First-principles data

Formula; Space group; Case; Theory; Remark; Result
MoN; Pnma; Ca on Mo's site; RPBE on r²SCAN geometries; "not checked against measurements; the perfect host can distort, which makes this less sure"; Ca impurity formation energy, referenced to bulk Ca and bulk Mo 0.01 eV
the aqueous cleavage of the Ge-O bond of Ge(OH)3-OSiH3 (a cluster model of SiGe's oxide) by HF; -; 2 further explicit waters, etchant at 1 mol/L, associative path; r²SCAN-D4/SMD//B3LYP-D4; this method missed its lab check; "ΔG of the reactant complex vs. separated reactants (25 °C) 17.2 kJ mol⁻¹; activation free energy ΔG‡ from the isolated reactants to TS1 at 25 °C (H transfer with formation of the Ge-F bond) 24.8 kJ mol⁻¹; ΔG of the first intermediate (adduct) vs. separated reactants at 25 °C 15.2 kJ mol⁻¹; relative Gibbs energy of the adduct INT2 (25 °C, separated reactants as zero) 13.8 kJ mol⁻¹; ΔG(TS3, Ge–O cleavage) vs. separated reactants at 25 °C 23.3 kJ mol⁻¹; relative Gibbs energy of the post-reaction complex (25 °C, separated reactants as zero) 16.2 kJ mol⁻¹"
AuAl2; Fm-3m, cubic; Fe diffusion via vacancies, on Al's site, paired with a vacancy of Al, rich limits set by the pure elements or spontaneous vacancies, ignoring other compounds; optB86b-vdW on r²SCAN geometries; "the same calculation in r2SCAN missed its lab check; a lower path may be missing; diffusion in real samples may be far faster"; "Au-rich activation energy for diffusion via equilibrium vacancies 1.86 eV; Al-rich activation energy for diffusion via equilibrium vacancies 2.52 eV"
cubic Sc2O3; Ia-3, cubic; nearest-neighbor Zr_Sc–Zr_Sc pair, in its lowest form at each charge; r²SCAN; "the pair may not be bound; not checked against measurements"; "lowest principal value of the force dipole tensor at defect charge q = +2, Fermi level at the top of the valence band (positive when it dilates the crystal) 5.1 eV; median eigenvalue of P_ij for q = +2 and E_F = E_v (positive = lattice expansion) 5.3 eV; largest elastic dipole eigenvalue at charge +2, Fermi energy at the valence-band maximum (positive if the lattice expands) 5.6 eV"
HfO2/SiO2 on s-Si0.5Ge0.5(001) (pseudomorphic to Si); -; "Si dangling bond (backed by two Si and one Ge) with added F (charge 0; 0.2 Å into the amorphous SiO2 from the Si0.5Ge0.5/SiO2 interface at the channel's upper face; nearest its centre are F at 0.8 Å, Si at 0.8 Å and Si at 2.8 Å) in a stack"; PBEsol on HSE06 geometries; "atoms' shifts narrowly missed their lab check; one small model of the interface; the alloy is an ordered stand-in"; "defect-induced initial-state ΔE_B(Ge 2p) for one atom at a distance of 4.4 Å from the defect center 0.01 eV; defect-induced initial-state ΔE_B(O 1s) for one atom at a distance of 4.4 Å from the defect center -0.05 eV; defect-induced initial-state ΔE_B(O 1s) for one atom at a distance of 4.5 Å from the defect center -0.03 eV; defect-induced initial-state ΔE_B(Si 2p) for one atom at a distance of 4.5 Å from the defect center -0.04 eV"
cyclo-C(CHO)CHCHCHCH adsorbed on Rh(100); -; -; RPBE//rev-vdW-DF2; the same calculation in rev-vdW-DF2 missed its lab check; ΔE_f (vs. H2O(g), CH4(g), H2(g)) 7.26 eV
gas-phase dissociative electron attachment e⁻ + V(SiMe3)Cl3 → VCl3 + SiMe3⁻; -; -; ωB97M-V//ωB97X-D3(BJ); not checked against measurements; thermodynamic energy threshold E_thr at 0 K 0.81 eV
AlSe monolayer with the GaSe structure on polar monolayer Ga2Se3 with the α-In2Se3 structure; -; 1×1 on 1×1 cells, the polar layer strained to fit, the polar layer's dipole away from GaSe-type AlSe, which lies on its sixfold side; r²SCAN+rVV10; not checked against measurements; "valence band offset (GaSe-type AlSe's edge minus the polar layer's) 0.253 eV; valence band edge of GaSe-type AlSe relative to the vacuum below the polar layer -4.745 eV; conduction band offset (GaSe-type AlSe's edge minus the polar layer's) 1.001 eV; conduction band edge of GaSe-type AlSe relative to the vacuum below the polar layer -2.564 eV"
amorphous In-Ga oxide (In:Ga = 2:1); -; "In atom (bonded to 6 O; to 5 O without the defect; 3.98 Å from the defect) at interstitial H (charge -1; as H on metal; nearest metals In at 1.9 Å, In at 2.3 Å, Ga at 3.0 Å, Ga at 3.1 Å and In at 3.2 Å)"; HSE06 on r²SCAN geometries; "such values missed their lab check, which had only other elements; a learned potential made the glass; usually not the lowest form at this charge; the sign means little, as η is near 1"; quadrupole coupling constant C_Q of ¹¹⁵In 126 MHz
a Si dangling bond (backed by two Si and one O) near the interface of HfSiO4 on Si(001); -; 0.7 Å into the Si from interface 1, the upper (001) face of Si against HfSiO4, total charge 0, reaction: Si• + H2O → Si-OH + H; r²SCAN; "one path at one site in one model; the start was held apart, and is no minimum; the released atom ends up bonded, not free; more than one step, with one saddle converged; the path dips below its start; only H's modes are counted; not checked against measurements"; "ZPE(TS) − ZPE(initial state), H isotope -0.212 eV; ZPE correction to E_a,fwd with D in place of H -0.150 eV; ZPE correction to the reverse activation energy (H) -0.086 eV; ΔE_ZPE,rev (D) -0.061 eV; ZPE(final state) − ZPE(initial state), H isotope -0.125 eV; difference in zero-point energy between products and reactants, with deuterium -0.089 eV"
bare Co(0001) slab; -; "surface Co atom (bonded to 9 Co, and to Cl and W of the adsorbate; 0.2 Å above the adsorbate-free surface's top heavy atom; one of 3 alike) beside intact adsorbed WCl5, coverage 1.19 per nm²"; PBEsol ΔSCF on r²SCAN+rVV10 geometries; "its lab check passed, but had no case like this; its calibration, in a metal, may not carry over; about the mean of a spin-split line"; BE(Co 2p3/2) relative to the Fermi edge with single-line experimental calibration 778.21 eV
wurtzite GaN; P63mc; Mn on Ga's site next to interstitial F, charge 0, spin 3/2, about Cs symmetry, nucleus: Mn with 1 F at 1.82 Å and 4 N at 1.92 to 2.02 Å, part of the defect and with the most spin; PBEsol on HSE06 geometries; "not checked against measurements; the sign means little, as η is near 1"; manganese-55 quadrupolar coupling constant -47.8 MHz